Task: estimate the harmonic transition-state theory on RPBE//rev-vdW-DF2 result for the reaction Sc(CH3C(O)CHC(CH2)O)(acac)2* → Sc(acac)2* + CH3C(O)CHC(CH2)O* on Al/Sc-terminated Al3Sc(111) (acac: acetylacetonate).
Answer: log10(k_f/s⁻¹) at 200 °C 12.9, log10(k_f/s⁻¹) at 300 °C 13.1, log10(k_f/s⁻¹) at 400 °C 13.1 and log10 of the backward rate constant in site⁻¹ s⁻¹ at 300 °C and unit coverages 13.0

Task: estimate the ωB97M-V/SMD//B3LYP-D4 result for the first transition state in the aqueous cleavage of the Si-O bond of Si(OSiH3)3-OH (a cluster model of SiO2) by two HF (3 further explicit waters, etchant at 1 mol/L, its parts already together, associative path; at this point: Si-F forms).
Answer: Wiberg bond index of the Si–O bond to the leaving group 0.70, intrinsic atomic orbital (IAO) charge on the Si center 1.90 e, net atomic charge of the leaving O from IAO population analysis -0.85 e and WBI(Si–F, forming) 0.23

Task: estimate the r²SCAN result for the point defect Re_Al in w-AlN (net charge 0 e).
Answer: mean Bader charge on 2 N atoms at 3.6 Å from the defect centre -2.40 e and Al Bader charge (one atom, 4.5 Å from the defect center) 2.40 e

Q: What does rev-vdW-DF2//r²SCAN+rVV10 give for tBuCOOH adsorbed on α-cristobalite SiO2(101) with 4.9 single silanols per nm² (adsorbed without dissociation, 0.61/nm²) (remark: the same calculation in r2SCAN+rVV10 missed its lab check)?
A: The adsorption energy, negative when adsorption is favourable is -0.98 eV.

Q: What does DD-r²SCAN give for the point defect Si_Hf in monoclinic HfZrO4 (Pc) (ordered alloy, lowest-energy configuration for each charge state) (remark: the supercell may bias an open shell's anisotropy; not checked against measurements)?
A: The change in formation energy per unit tensile biaxial strain in the (001) plane for charge state +1 with the Fermi level at the valence band maximum is -96 meV/% and the strain coefficient of the formation energy for uniaxial stress along [100], tension positive, charge state q = +1, E_F = VBM is -60 meV/%.

Task: estimate the PBEsol result for wurtzite Al0.75Sc0.25N with Zn on 6.25% of the cation sites and compensating vacancies on 2.08% of the N sites (stress-free, one quasi-random Al33Sc12Zn3N47 cell, uniform polarization reversal through the layered hexagonal structure).
Answer: half the switched polarization along c 113.0 μC/cm2

Q: What does rev-vdW-DF2 give for CCCHO* → CCCO* + H* on Ru(10-15) (remark: this method missed its lab check)?
A: The E_TS − E_IS, with the adsorbed reactant as initial state is 0.56 eV.

Q: What does PBEsol (partly with r²SCAN force constants) + T-matrix and Boltzmann transport give for Au on Ga's site in zinc-blende GaAs (F-43m) (charge -2, no free-carrier scattering) (remark: the same calculation in r2SCAN missed its lab check on dopants that give free carriers; the defect's scattering is probably a little low; from a small supercell, whose images affect the defect strongly)?
A: The threshold defect concentration (10% decrease in lattice thermal conductivity κ_lat, 300 K) is 4.7e+18 per cm³ and the threshold defect concentration (50% decrease in lattice thermal conductivity κ_lat, 300 K) is 1.2e+20 per cm³.

Q: What does DLPNO-CCSD(T)/CBS//B3LYP-D4 plus ωB97M-V/SMD solvation with no outer waters and a literature proton hydration energy give for the aqueous equilibrium [Sn(NH3)(H2O)5]²⁺ ⇌ [Sn(NH3)(OH)(H2O)3]⁺ + H2O + H⁺ (remark: the same calculation in ωB97M-V/SMD missed its lab check; the method's mean absolute error on like measurements is 4.4 log units)?
A: The −log K_a at 25 °C is -0.2.

Q: What does LAK on r²SCAN geometries give for a Ga atom (neighbours O at 1.81, 1.83 and 1.87 Å; nearest metal In at 3.02 Å; 1.81 Å from the defect) with the most spin in its sphere at an O vacancy (charge +1; the missing O was bonded to 2 In, 1 Ga and 1 Zn; nearest metals Ga at 1.8 Å, In at 2.0 Å, Zn at 2.4 Å, In at 2.7 Å and In at 3.6 Å) in amorphous phase of In-Ga-Zn-O with 5:1:6 cation stoichiometry (remark: not checked against measurements; a learned potential made the glass; the isotropic part lacks core polarization; this form is never the stable one in HSE06)?
A: The Ga-69 isotropic HFCC is 1194 MHz, the smallest-magnitude principal value of the ⁶⁹Ga hyperfine tensor is 1123 MHz, the ⁶⁹Ga hyperfine tensor eigenvalue of second-largest magnitude is 1126 MHz and the ⁶⁹Ga hyperfine principal value (largest in magnitude) is 1332 MHz.

Q: What does transition-state theory on rev-vdW-DF2//r²SCAN+rVV10 give for the etch step *ReCl2 + *Cl → ReCl3(g) (the Re is an adatom, and takes Cl from the terrace) on (0001) surface of rhenium carrying 1.0 Cl per nm² on the terrace (1.05 nm² supercell) (remark: not checked against measurements; a higher saddle may lie on the way; the products lie above the transition state)?
A: The log10 k for crossing the barrier at 25 °C (k in s⁻¹) is -4.6, the log10 k for crossing the barrier at 250 °C (k in s⁻¹) is 3.0 and the log10 k for crossing the barrier at 600 °C (k in s⁻¹) is 7.0.

Task: estimate the r²SCAN+rVV10//rev-vdW-DF2 result for CpH adsorbed on Al-terminated θ-CuAl2(001) (remark: the same calculation in rev-vdW-DF2 missed its lab check on binding energies).
Answer: harmonic ΔG_ads at 200 °C, 10 Pa -0.36 eV, harmonic ΔG_ads at 300 °C, 10 Pa -0.09 eV and harmonic ΔG_ads at 400 °C, 10 Pa 0.19 eV

Task: estimate the BEEF-vdW on rescaled rev-vdW-DF2 geometries result for Zn occupying a single Al vacancy 2.7 Å below the γ-TiAl(110) surface with Al termination (Miller indices in the 4-atom cell setting) (remark: the same calculation in rev-vdW-DF2 missed its lab check on pure metals).
Answer: reaction energy ΔE for host + Zn(s) → Zn-substituted host + Al(s) 0.45 eV and seg. energy (ref. like site at depth 5.5 Å, negative favors this site) -0.01 eV

Q: What does rev-vdW-DF2//r²SCAN+rVV10 give for the reaction Mo(CO)6 → Mo(CO)5* + CO* at a full inhibitor layer of HCOOH (bound by HCOOH → CHO2* + ½ H2; 7.2 per nm²) on clean Mo(110) surface (surface cell area 1.54 nm²) (remark: not checked against measurements; the inhibitors move aside, over an unknown barrier)?
A: The transition-state energy relative to the separated reactants is 3.02 eV, the E_a from the adsorbed state is 3.32 eV, the change in transition-state energy on inhibition, inhibited minus uninhibited, most favourable site on each surface is 7.65 eV and the final-state energy with products adsorbed, relative to reactants at infinite separation is 1.10 eV.

Task: estimate the rev-vdW-DF2 result for a Mo monomer on bare TiC(100) (remark: the same calculation in r2SCAN+rVV10 missed its lab check on barriers).
Answer: hopping barrier along the easiest diffusion direction 0.997 eV

Task: estimate the r²SCAN result for an O atom (bonded to 2 In and 1 Ga; 2.30 Å from the defect) at an O vacancy (charge +2; the missing O was bonded to 2 In and 1 Ga; nearest metals In at 2.3 Å, Ga at 2.4 Å, In at 2.4 Å, In at 2.7 Å and Ga at 3.5 Å) in amorphous phase of In-Ga-Zn-O with 2:1:1 cation stoichiometry (remark: such values missed their lab check; a learned potential made the glass; includes a lasting rearrangement of the glass).
Answer: C_Q(¹⁷O) 4.92 MHz and electric-field-gradient (EFG) asymmetry η 0.25